crystal & case & method & remark & result \\
\hline
low-density a-InGaZnO4 model with ρ = 5.53 g·cm⁻³ & O atom (neighbours In at 2.03 Å (which has 6 O), In at 2.04 Å (5 O), In at 2.07 Å (5 O); 2.66 Å from the defect) at interstitial H (charge -1; as H on metal; nearest metals In at 1.8 Å, In at 2.1 Å, Zn at 2.9 Å, In at 3.4 Å and In at 3.5 Å) & r²SCAN & such values missed their lab check; a learned potential made the glass; usually not the lowest form at this charge & quadrupole coupling C_Q of ¹⁷O 5.09 MHz; field-gradient asymmetry η 0.37 \\
amorphous-phase In2O3 & O atom (bonded to 4 In; 3.45 Å from the defect) at interstitial H (charge -1; as a hydroxyl; nearest metals In at 2.6 Å, In at 2.7 Å, In at 2.7 Å, In at 2.8 Å and In at 2.9 Å) & LAK on r2SCAN geometries & such values missed their lab check; a learned potential made the glass; it may ionize in a larger cell; metals trap two of the electrons, and in HSE06 such forms are almost never as stable as charge +1 & quadrupole coupling C_Q of ¹⁷O 2.17 MHz \\
amorphous indium-gallium oxide (2:1 In:Ga) & O atom (bonded to 3 In and 1 Ga; 3.51 Å from the defect) at an O vacancy holding one H (charge +1; as H on metal; the missing O was bonded to 2 In and 1 Ga; nearest metals In at 2.0 Å, In at 2.1 Å, Ga at 2.8 Å, In at 3.1 Å and Ga at 3.2 Å) & HSE06 on r2SCAN geometries & such values missed their lab check; a learned potential made the glass; includes a lasting rearrangement of the glass & quadrupole coupling C_Q of ¹⁷O -3.16 MHz \\
In-Ga-Zn oxide (amorphous, 2:1:1 metal atomic ratio) & O atom (bonded to 1 In and 2 Ga; 3.66 Å from the defect) at an O vacancy holding one H (charge -1; as H on metal; the missing O was bonded to 1 In, 1 Ga and 1 Zn; nearest metals In at 2.2 Å, In at 2.6 Å, Ga at 3.3 Å, Zn at 3.6 Å and Ga at 3.8 Å) & r²SCAN & such values missed their lab check; a learned potential made the glass; it may ionize in a larger cell; metals trap two of the electrons, and in HSE06 such forms are almost never as stable as charge +1; includes a lasting rearrangement of the glass & quadrupole coupling C_Q of ¹⁷O 5.46 MHz; field-gradient asymmetry η 0.82 \\
In-Ga-Zn oxide (amorphous, 5:1:6 metal atomic ratio) & O atom (bonded to 1 In, 1 Ga and 1 Zn; to 2 In, 1 Ga and 1 Zn without the defect; 2.18 Å from the defect) at interstitial H (charge -1; as a hydroxyl; nearest metals Zn at 2.4 Å, In at 2.6 Å, In at 2.8 Å, In at 2.9 Å and In at 3.1 Å) & HSE06 on r2SCAN geometries & such values missed their lab check; a learned potential made the glass; metals trap two of the electrons, and in HSE06 such forms are almost never as stable as charge +1; includes a lasting rearrangement of the glass & quadrupole coupling C_Q of ¹⁷O -2.09 MHz \\
amorphous indium-gallium oxide (3:1 In:Ga) & O atom (bonded to 3 In at 2.01 to 2.11 Å), quenched sample no. 2, free of defects & r2SCAN with semicore states & such values missed their lab check; a learned potential made the glass; the sign means little, as η is near 1 & quadrupole coupling C_Q of ¹⁷O 4.36 MHz \\
amorphous In-Ga-Zn oxide (In:Ga:Zn = 2:2:1) & O atom (bonded to 1 In, 1 Ga and 2 Zn; 3.15 Å from the defect) at interstitial H (charge +1; as a hydroxyl; nearest metals Ga at 2.3 Å, Zn at 2.5 Å, Zn at 2.9 Å, In at 3.0 Å and In at 3.1 Å) & HSE06 on r2SCAN geometries & such values missed their lab check; a learned potential made the glass & quadrupole coupling C_Q of ¹⁷O 1.27 MHz \\
amorphous-phase Ga2O3 & O atom (bonded to 3 Ga; 2.40 Å from the defect) at an O vacancy holding one H (charge -1; as H on metal; the missing O was bonded to 3 Ga; nearest metals Ga at 1.6 Å, Ga at 1.6 Å, Ga at 2.1 Å, Ga at 3.3 Å and Ga at 3.4 Å) & HSE06 on r2SCAN geometries & such values missed their lab check; a learned potential made the glass; metals trap two of the electrons, and in HSE06 such forms are almost never as stable as charge +1 & quadrupole coupling C_Q of ¹⁷O 6.06 MHz \\
amorphous In-Ga-Zn oxide (In:Ga:Zn = 2:1:2) & O atom (bonded to 2 Ga and 2 Zn at 1.91 to 2.09 Å), defect-free, quenched sample 1 & LAK on r2SCAN geometries & such values missed their lab check; a learned potential made the glass & quadrupole coupling C_Q of ¹⁷O -2.80 MHz \\
amorphous indium-gallium oxide (1:2 In:Ga) & O atom (bonded to 1 In and 2 Ga at 1.83 to 2.09 Å), quenched sample no. 1, free of defects & r2SCAN with semicore states & such values missed their lab check; a learned potential made the glass & quadrupole coupling C_Q of ¹⁷O 5.51 MHz \\
amorphous indium-zinc oxide (1:3 In:Zn) & O atom (bonded to 4 Zn; 3.52 Å from the defect) at interstitial H (charge +1; as a hydroxyl; nearest metals Zn at 2.3 Å, Zn at 2.4 Å, Zn at 2.4 Å, Zn at 2.6 Å and Zn at 2.6 Å) & r²SCAN & such values missed their lab check; a learned potential made the glass; the sign means little, as η is near 1 & quadrupole coupling C_Q of ¹⁷O -1.51 MHz; field-gradient asymmetry η 0.91 \\
amorphous indium-gallium oxide (1:1 In:Ga) & O atom (bonded to 2 In and 1 Ga at 1.83 to 2.15 Å), quenched sample no. 4, free of defects & LAK on r2SCAN geometries & such values missed their lab check; a learned potential made the glass & quadrupole coupling C_Q of ¹⁷O 4.31 MHz \\